crystal	space group	system	method	lowest optical phonon frequency at Γ (imaginary shown as negative) [cm^-1]
tetragonal NbIrCo2	P4/mmm	-1.6% equibiaxial strain in (110)	HSE	166.4
tetragonal SrNbNO2	P4mm	-	GGA-PBEsol	129.1